| crystal | symmetry | system | method | result |
|---|---|---|---|---|
| ZnZr(BO₃)₂ | R3̄ | - | r²SCAN | calculated least direct gap 4.58 eV |
| Lu₆YOs₃ | P4/mmm | - | r²SCAN | volume 24.0 Å³ per atom |
| SrSn₂ | R3̄m | - | r²SCAN | net moment 0.00 μB per atom |
| LaBiO₂Br₂ | P2₁/m | - | r²SCAN+D4 | density 6.89 g/cm³; energy above competing phases -7 meV/atom |
| SrCu₂O₃ | Pmmm | - | rev-vdW-DF2 | energy of formation -1.45 eV per atom |
| KNa2Bi3 | P4/mmm | - | r²SCAN+rVV10 | energy of formation -0.40 eV per atom |
| K₂MgBr₂Cl₂ | I4/mmm | - | r²SCAN+rVV10 | volume 28.2 Å³ per atom |
| NaNbBr4Cl4 | P1 | no spin | optB86b-vdW | energy of formation -1.13 eV per atom |
| scheelite-type calcium chromate | - | - | r²SCAN | net moment 0.00 μB per atom |
| RhAsO₄ | Cmcm | - | r²SCAN | energy of formation -1.09 eV per atom |
| MgGa₂Ge₂O₈ | Cmce | - | r²SCAN | hole mass in the heaviest direction 39.97 mₑ; holes' distance to the next band at their edge 0.02 eV; electrons' least distance to the next band, among the states near their edge 3.03 eV; holes' least distance to the next band, among the states near their edge 0.00 eV; distance from the electrons' edge to the other spin's 0.00 eV; distance from the holes' edge to the other spin's 0.00 eV |
| GaThSbO₆ | P312 | - | BEEF-vdW | volume 13.4 Å³ per atom |
| YAg₅ | P6/mmm | - | r²SCAN | highest vibration at Γ, without the longitudinal shift 227 cm⁻¹; lowest optical vibration -27 cm⁻¹ |
| CuAlAsI | Pmm2 | carriers: holes | a calculation of masses (PBEsol's bands fitted to HSE06's, with spin-orbit coupling) | mean hole mass in HSE06 0.57 mₑ; hole mass in HSE06, in the lightest direction 0.22 mₑ; hole mass in HSE06, in the heaviest direction 10.93 mₑ; density-of-states mass of the holes in HSE06 1.27 mₑ; assured density-of-states mass of the holes in HSE06 1.25 mₑ; complexity factor of the holes in HSE06 3.3 |
| KB₅C | Pm | - | r²SCAN | energy of formation -0.19 eV per atom |
| cesium tetrachlorogallate (CsGaCl₄) | I4₁/a | gap: G0W0 | the Bethe-Salpeter equation (on r²SCAN's bands) | binding energy of the lowest singlet exciton by the Bethe-Salpeter equation 1.869 eV; height of the first bright exciton above the lowest singlet 396 meV; separation of the lowest singlet from the first that isn't dark 21 meV; total oscillator strength of the first bright exciton 1.71 per nm³; best-polarised oscillator strength of the first bright exciton 2.6 per nm³; height of the lowest singlet exciton above the lowest triplet 360.2 meV |
| CsRb(BH4)2 | R-3m | - | r²SCAN | energy of formation -0.46 eV per atom |
| Ta₉O₂₁(PO₄) | P4/n | - | r²SCAN | density 7.32 g/cm³; energy above competing phases -10 meV/atom; cohesive energy 7.22 eV/atom |
| LaPdSb | P6₃mc | - | PBEsol, quasi-harmonic to first order | mean linear thermal expansion at 300 K by PBEsol 10.3 10⁻⁶/K; mean linear thermal expansion from 300 to 1000 K by PBEsol 10.7 10⁻⁶/K; mean Grüneisen parameter at 300 K by PBEsol 1.45; thermal pressure coefficient at 300 K by PBEsol 2.41 MPa/K |
| Mg₂SbO₃(OH)₃ | Cm | - | r²SCAN+rVV10 | net moment 0.00 μB per atom |
| RbHgAs | P63/mmc | - | PBEsol, Reuss's bound at 300 K | Reuss bulk modulus at 300 K by PBEsol 23 GPa |
| Sc2ReTc3 | P63/mmc | - | anisotropic Eliashberg theory in PBEsol | superconducting temperature by anisotropic Eliashberg theory 13.6 K |
| AcBiTe | Pnma | - | r²SCAN | energy of formation -1.39 eV per atom |
| Hf2PI2 | R-3m | - | r²SCAN | spin polarisation of the current, negative for the minority spin 0.0 %; lowest plasma frequency of any direction 0.84 eV; highest plasma frequency of any direction 4.44 eV; resistivity times mean free path 28.3 10⁻¹⁶ Ω m²; resistivity times mean free path, along the best axis 19.2 10⁻¹⁶ Ω m²; resistivity times mean free path, along the worst axis 529.4 10⁻¹⁶ Ω m² |